DFT results

- SiO$_2$ (amorphous, surface OH: 4.1 nm⁻²), band of the Si-O stretch of OH bonded to Si (mixed with the motion of the slab's own bonds; bend of OH bonded to Si; the higher in wavenumber of 2 such; 2 modes per cell) at the reacting site before the step O-H* + O-SiMe2(NMe2)* → (O)2SiMe2* + HNMe2 (earlier: SiMe2(NMe2)2 binds at O-H and loses NMe2 as HNMe2), A$_{cell}$ = 1.5 nm²: rev-vdW-DF2 (remark: not checked against measurements; one small patch, and a learned potential made the glass) IR intensity per cell from the dynamic dipole normal to the surface 120 km/mol
- otherwise H-covered Si(110), band of the umbrella of CH3 bonded to Si (one mode per cell) at the reacting site before the step SiH2CH3* → SiH* + CH4(g) (at two bonded surface atoms (Si-SiH2CH3 and Si-H)), 1.3 nm² cell: GGA-PBEsol (remark: not checked against measurements) IR intensity per cell from the dynamic dipole normal to the surface 3.9 km/mol